With DFT-r2SCAN, we obtain for a (0001)-oriented surface of Fe₃GaSi₂ (P3̄m1) (spin-unpolarized) a surface energy of 2.48 J/m². With DFT-HSE06, we obtain for Hg₂Sb₃ (P3̄1m) a computed band gap of 0.00 eV. With DFT-r2SCAN, we obtain for a neutral titanium vacancy (V_Ti) in Ir₆NbTi₅ (Immm) (μ_Ti at the Ti-rich limit) a defect formation energy of 3.32 eV. With DFT-HSE06, we obtain for Ca₂HfO₄ (Pbam) an energy of formation of -3.33 eV per atom.